First-principles data

thermal AB-cycle ALD of NbSi2 (A = Nb(CH3O)5, B = SiH3N(CH3)2) on Si-terminated NbSi2(10-12), doses: 10 Pa for 2 s then 100 Pa for 10 s, with 5 s purges by a mean-field microkinetic model on rev-vdW-DF2 (worse than guessing on published processes) (remark: this model missed its lab check; growth from the precursor alone may be false; the model has no sink for the precursor's carbon, so any that stays limits growth; saturation is unsure, as dense layers rebuild the surface; no growth of NbSi2, with solid C favoured; that may be false, as this functional puts deposition too far uphill; not yet steady) => net Nb growth per cycle at 100 °C 0.00 atoms/nm², net Si growth per cycle at 100 °C 0.020 atoms/nm², net Nb growth per cycle at 300 °C 0.00 atoms/nm², net Si growth per cycle at 300 °C 0.0071 atoms/nm², net Nb growth per cycle at 400 °C 0.067 atoms/nm², net Si growth per cycle at 400 °C 0.13 atoms/nm²